First-principles data

| crystal | system | method | remark | vertical ionization energy [eV] | adiabatic IP (cation fragments into a weakly bound complex) [eV] | VEA [eV] | adiabatic electron affinity E_ea [eV] | E(neutral) − E(anion) at the anion's equilibrium geometry [eV] |
|---|---|---|---|---|---|---|---|---|
| gaseous TaF5(AsH3) | name: (arsine)pentafluorotantalum | r2SCAN-D4//ωB97X-D3(BJ) | not checked against measurements | 11.37 | 9.58 | 0.37 | 0.78 | 1.54 |